Simulation summary

- ZnNiPt2O6 [No. 146]: r2SCAN meta-GGA V/N 10.7 Å³ per atom